- GaAl2In5P3Sb5 (Pm): PBEsol mixing enthalpy with respect to Pm In5Ga3P3Sb5 and Pm In5Al3P3Sb5 1.673 meV atom⁻¹